DFT results

crystal  system  functional  mean distance between bonded silicon and chlorine atoms [Å]  mean distance between bonded silicon and nitrogen atoms [Å]  mean Si-Si bond length [Å]  shortest intermolecular H···H distance [Å]  minimum intermolecular Cl–H distance [Å]  minimum intermolecular C–H distance [Å]
solid C20H44Cl2N4Si2 (SMILES CC(C)(C)N1CCN(C(C)(C)C)[Si]1(Cl)[Si]1(Cl)N(C(C)(C)C)CCN1C(C)(C)C)  molecular crystal, space group P21/c, 4 formula units per primitive cell  rev-vdW-DF2  2.136  1.730  2.419  2.00  2.70  2.78